DFT results

When NbTaCuS4 (P3m1) is calculated with r2SCAN+rVV10, the density is 6.25 g/cc, the E_compound − E_competing phases is 11 meV per atom, the energy of cohesion is 5.60 eV/atom and the total DOS at the Fermi energy is 0.32 per eV per atom.
We ran r2SCAN+rVV10 on ReLi2I6 (P-62m) and found that its density is 5.43 g/cc and its energy of cohesion is 2.79 eV/atom.